Relaxed structures from a DFT study of WF adsorbed on Si-terminated tetragonal WSi2(112) precovered with 9.6 O per nm²

They can include metastable forms and reference structures, such as a clean host or a free molecule. Learned potentials proposed many of the starting structures, and made any amorphous part.

A slab (FO12Si60W25), relaxed in rev-vdW-DF2 with the first 48 atoms held:
98
Lattice="12.8777 0 0 -3.2607 9.6582 0 0 0 22.5" pbc="T T F"
Si 3.079 3.092 6
Si 9.518 3.092 6
Si -0.154 6.311 6
Si 6.285 6.311 6
Si 3.051 9.531 6
Si 9.49 9.531 6
Si 5.51 2.3 6.67
Si 11.949 2.3 6.67
Si 2.276 5.519 6.67
Si 8.715 5.519 6.67
Si -0.957 8.739 6.67
Si 5.482 8.739 6.67
W 1.479 1.485 7.322
W 7.918 1.485 7.322
W 4.685 4.705 7.322
W 11.124 4.705 7.322
W 1.451 7.924 7.322
W 7.89 7.924 7.322
Si 3.887 0.671 7.973
Si 10.326 0.671 7.973
Si 0.654 3.89 7.973
Si 7.093 3.89 7.973
Si 3.86 7.109 7.973
Si 10.299 7.109 7.973
Si 3.085 3.098 8.643
Si 9.524 3.098 8.643
Si -0.148 6.317 8.643
Si 6.29 6.317 8.643
Si 3.057 9.537 8.643
Si 9.496 9.537 8.643
W 5.493 2.283 9.294
W 11.932 2.283 9.294
W 2.26 5.503 9.294
W 8.699 5.503 9.294
W -0.973 8.722 9.294
W 5.465 8.722 9.294
Si 1.462 1.468 9.946
Si 7.901 1.468 9.946
Si 4.668 4.688 9.946
Si 11.107 4.688 9.946
Si 1.435 7.907 9.946
Si 7.874 7.907 9.946
Si 3.893 0.676 10.616
Si 10.332 0.676 10.616
Si 0.66 3.896 10.616
Si 7.099 3.896 10.616
Si 3.866 7.115 10.616
Si 10.304 7.115 10.616
W 3.097 3.055 11.214
W 9.507 3.092 11.196
W 6.277 6.31 11.208
W -0.135 6.342 11.326
W 3.064 9.542 11.309
W 9.479 9.563 11.342
Si -0.99 8.759 11.824
Si 11.825 2.319 12.002
Si 8.72 5.5 11.984
Si 5.425 8.624 11.985
Si 5.449 2.354 12.101
Si 2.273 5.368 12.069
Si 1.634 7.841 12.54
Si 7.882 7.865 12.467
Si 7.969 1.547 12.637
Si 1.482 1.692 12.563
Si 4.795 4.726 12.554
Si 11.184 4.781 12.63
W 10.318 7.196 13.131
W 3.948 0.518 13.192
W 10.262 0.626 13.169
W 0.562 3.885 13.234
W 7.213 3.958 13.201
W 3.852 6.957 13.275
Si 6.339 0.159 13.946
Si -0.261 7.647 14.044
Si 8.974 9.16 14.076
W 1.685 0.086 14.408
Si 12.134 2.068 14.512
O 9.3 3.902 14.511
Si 5.713 8.637 14.476
O 4.028 8.629 14.823
Si 7.122 5.807 14.857
O 3.202 6.002 14.867
Si 4.187 2.115 15.037
Si 9.638 2.278 15.012
Si 9.881 5.475 15.018
Si 6.897 2.271 15.056
Si 2.266 4.626 15.066
O 6.174 7.15 15.099
O 0.255 6.788 15.322
Si -0.135 5.147 15.412
O 3.341 3.425 15.455
O 11.1 2.364 15.829
O 8.464 5.972 15.811
O 8.283 2.014 15.956
O 5.524 2.23 16.014
O -1.703 5.173 16.015
F 1.798 0.495 16.227
O 1.173 4.681 16.355

A slab (FO12Si60W25), relaxed in rev-vdW-DF2 with the first 48 atoms held:
98
Lattice="12.8777 0 0 -3.2607 9.6582 0 0 0 22.5" pbc="T T F"
Si 3.079 3.092 6
Si 9.518 3.092 6
Si -0.154 6.311 6
Si 6.285 6.311 6
Si 3.051 9.531 6
Si 9.49 9.531 6
Si 5.51 2.3 6.67
Si 11.949 2.3 6.67
Si 2.276 5.519 6.67
Si 8.715 5.519 6.67
Si -0.957 8.739 6.67
Si 5.482 8.739 6.67
W 1.479 1.485 7.322
W 7.918 1.485 7.322
W 4.685 4.705 7.322
W 11.124 4.705 7.322
W 1.451 7.924 7.322
W 7.89 7.924 7.322
Si 3.887 0.671 7.973
Si 10.326 0.671 7.973
Si 0.654 3.89 7.973
Si 7.093 3.89 7.973
Si 3.86 7.109 7.973
Si 10.299 7.109 7.973
Si 3.085 3.098 8.643
Si 9.524 3.098 8.643
Si -0.148 6.317 8.643
Si 6.29 6.317 8.643
Si 3.057 9.537 8.643
Si 9.496 9.537 8.643
W 5.493 2.283 9.294
W 11.932 2.283 9.294
W 2.26 5.503 9.294
W 8.699 5.503 9.294
W -0.973 8.722 9.294
W 5.465 8.722 9.294
Si 1.462 1.468 9.946
Si 7.901 1.468 9.946
Si 4.668 4.688 9.946
Si 11.107 4.688 9.946
Si 1.435 7.907 9.946
Si 7.874 7.907 9.946
Si 3.893 0.676 10.616
Si 10.332 0.676 10.616
Si 0.66 3.896 10.616
Si 7.099 3.896 10.616
Si 3.866 7.115 10.616
Si 10.304 7.115 10.616
W 3.081 3.084 11.229
W 9.506 3.075 11.184
W -0.133 6.286 11.246
W 6.273 6.328 11.214
W 3.065 9.526 11.345
W 9.508 9.576 11.324
Si -0.946 8.757 11.899
Si 11.849 2.288 11.979
Si 2.294 5.395 12.017
Si 8.659 5.556 11.957
Si 5.45 8.64 11.977
Si 5.462 2.401 12.059
Si 11.065 4.721 12.516
Si 8.024 1.54 12.645
Si 4.795 4.754 12.573
Si 7.962 7.937 12.603
Si 1.562 1.636 12.72
Si 1.514 7.886 12.681
W 10.349 7.119 13.075
W 3.948 0.648 13.182
W 10.329 0.629 13.236
W 7.22 3.971 13.183
W 0.472 3.965 13.294
W 3.826 6.988 13.297
Si -0.242 6.421 13.725
Si 6.336 0.235 13.941
Si -2.79 9.35 13.909
Si 12.027 2.24 14.533
O 9.235 3.97 14.498
Si 5.679 8.624 14.463
W -0.459 8.685 14.701
O 12.143 0.548 14.765
Si 7.031 5.81 14.819
O 3.983 8.672 14.818
O 3.079 6.031 14.885
Si 9.561 2.36 15.027
Si 9.775 5.574 14.991
Si 4.1 2.24 15.07
Si 6.833 2.325 15.053
Si 2.16 4.663 15.108
O 5.991 7.081 15.077
Si -0.347 4.728 15.524
O 3.181 3.461 15.635
O 8.355 6.028 15.794
O 11.02 2.586 15.855
O 8.217 2.093 15.977
O 5.46 2.372 16.012
O 11.072 5.264 16.064
O 1.018 4.944 16.408
F -0.437 9.065 16.517

A slab (FO12Si60W25), relaxed in rev-vdW-DF2 with the first 48 atoms held:
98
Lattice="12.8777 0 0 -3.2607 9.6582 0 0 0 22.5" pbc="T T F"
Si 3.079 3.092 6
Si 9.518 3.092 6
Si -0.154 6.311 6
Si 6.285 6.311 6
Si 3.051 9.531 6
Si 9.49 9.531 6
Si 5.51 2.3 6.67
Si 11.949 2.3 6.67
Si 2.276 5.519 6.67
Si 8.715 5.519 6.67
Si -0.957 8.739 6.67
Si 5.482 8.739 6.67
W 1.479 1.485 7.322
W 7.918 1.485 7.322
W 4.685 4.705 7.322
W 11.124 4.705 7.322
W 1.451 7.924 7.322
W 7.89 7.924 7.322
Si 3.887 0.671 7.973
Si 10.326 0.671 7.973
Si 0.654 3.89 7.973
Si 7.093 3.89 7.973
Si 3.86 7.109 7.973
Si 10.299 7.109 7.973
Si 3.085 3.098 8.643
Si 9.524 3.098 8.643
Si -0.148 6.317 8.643
Si 6.29 6.317 8.643
Si 3.057 9.537 8.643
Si 9.496 9.537 8.643
W 5.493 2.283 9.294
W 11.932 2.283 9.294
W 2.26 5.503 9.294
W 8.699 5.503 9.294
W -0.973 8.722 9.294
W 5.465 8.722 9.294
Si 1.462 1.468 9.946
Si 7.901 1.468 9.946
Si 4.668 4.688 9.946
Si 11.107 4.688 9.946
Si 1.435 7.907 9.946
Si 7.874 7.907 9.946
Si 3.893 0.676 10.616
Si 10.332 0.676 10.616
Si 0.66 3.896 10.616
Si 7.099 3.896 10.616
Si 3.866 7.115 10.616
Si 10.304 7.115 10.616
W 3.092 3.076 11.216
W 9.508 3.081 11.2
W 6.283 6.319 11.212
W -0.174 6.306 11.263
W 3.073 9.523 11.341
W 9.485 9.569 11.295
Si -0.942 8.726 11.849
Si 11.85 2.287 11.979
Si 2.273 5.407 12.007
Si 8.701 5.516 11.974
Si 5.428 8.617 11.98
Si 5.443 2.35 12.094
Si 4.791 4.735 12.547
Si 7.936 7.898 12.453
Si 7.987 1.516 12.629
Si 1.543 1.685 12.577
Si 11.082 4.754 12.554
Si 1.511 7.922 12.733
W 10.362 0.556 13.247
W 3.889 0.652 13.217
W 7.225 3.936 13.179
W 0.489 3.959 13.231
W 10.291 7.244 13.212
W 3.822 6.964 13.28
Si -0.174 6.578 13.77
Si 6.276 0.175 13.984
Si -1.4 9.341 14.223
Si -0.619 2.089 14.531
O 9.336 3.894 14.479
Si 5.65 8.586 14.451
W 8.848 8.979 14.674
Si 7.014 5.714 14.846
O 3.113 5.986 14.85
O 3.986 8.635 14.852
Si 6.911 2.265 15.043
Si 9.683 2.277 15.004
Si 9.794 5.49 15.024
Si 4.166 2.249 15.09
Si 2.182 4.62 15.083
O 6.058 7.06 15.06
O 0.473 0.746 15.155
Si -0.299 4.797 15.433
O 3.225 3.452 15.651
O 11.173 2.416 15.809
O 8.346 5.851 15.825
O 8.316 2.031 15.94
O 5.542 2.385 16.011
O 11.098 5.178 16.061
F 8.202 8.489 16.345
O 1.051 4.921 16.367

A slab (O12Si60W24), relaxed in rev-vdW-DF2 with the first 48 atoms held:
96
Lattice="12.8777 0 0 -3.2607 9.6582 0 0 0 22.5" pbc="T T F"
Si 3.079 3.092 6
Si 9.518 3.092 6
Si -0.154 6.311 6
Si 6.285 6.311 6
Si 3.051 9.531 6
Si 9.49 9.531 6
Si 5.51 2.3 6.67
Si 11.949 2.3 6.67
Si 2.276 5.519 6.67
Si 8.715 5.519 6.67
Si -0.957 8.739 6.67
Si 5.482 8.739 6.67
W 1.479 1.485 7.322
W 7.918 1.485 7.322
W 4.685 4.705 7.322
W 11.124 4.705 7.322
W 1.451 7.924 7.322
W 7.89 7.924 7.322
Si 3.887 0.671 7.973
Si 10.326 0.671 7.973
Si 0.654 3.89 7.973
Si 7.093 3.89 7.973
Si 3.86 7.109 7.973
Si 10.299 7.109 7.973
Si 3.085 3.098 8.643
Si 9.524 3.098 8.643
Si -0.148 6.317 8.643
Si 6.29 6.317 8.643
Si 3.057 9.537 8.643
Si 9.496 9.537 8.643
W 5.493 2.283 9.294
W 11.932 2.283 9.294
W 2.26 5.503 9.294
W 8.699 5.503 9.294
W -0.973 8.722 9.294
W 5.465 8.722 9.294
Si 1.462 1.468 9.946
Si 7.901 1.468 9.946
Si 4.668 4.688 9.946
Si 11.107 4.688 9.946
Si 1.435 7.907 9.946
Si 7.874 7.907 9.946
Si 3.893 0.676 10.616
Si 10.332 0.676 10.616
Si 0.66 3.896 10.616
Si 7.099 3.896 10.616
Si 3.866 7.115 10.616
Si 10.304 7.115 10.616
W 3.067 3.075 11.241
W 9.503 3.085 11.184
W -0.151 6.312 11.191
W 6.284 6.317 11.223
W 3.068 9.542 11.315
W 9.505 9.54 11.299
Si -0.941 8.719 11.879
Si 11.845 2.293 11.973
Si 8.718 5.522 11.971
Si 5.444 8.642 11.978
Si 5.442 2.367 12.071
Si 2.219 5.425 12.06
Si 4.769 4.755 12.547
Si 11.161 4.76 12.528
Si 7.996 1.518 12.624
Si 1.532 7.906 12.576
Si 7.978 7.889 12.566
Si 1.523 1.562 12.696
W 3.923 0.628 13.219
W 10.331 0.599 13.194
W 0.51 3.912 13.205
W 7.205 3.959 13.17
W 3.822 7.023 13.248
W 10.399 7.124 13.164
Si 6.29 0.18 13.94
Si 9.429 9.409 13.885
Si -0.768 8.681 14.313
Si 12.098 2.215 14.52
O 9.173 3.87 14.476
Si 5.709 8.656 14.486
O -0.723 7.054 14.689
Si 6.969 5.773 14.815
O 3.156 6.084 14.832
O 4.017 8.687 14.809
Si 6.783 2.313 15.024
Si 9.547 2.252 14.998
Si 2.095 4.811 15.018
Si 9.68 5.449 14.979
Si 4.005 2.33 15.068
Si -0.394 5.378 15.136
O 6.016 7.103 15.059
O 3.057 3.549 15.6
O 11.006 2.412 15.809
O 8.288 5.937 15.802
O 8.17 2.016 15.93
O 11.016 5.194 15.934
O 5.399 2.463 15.965
O 0.94 5.356 16.139
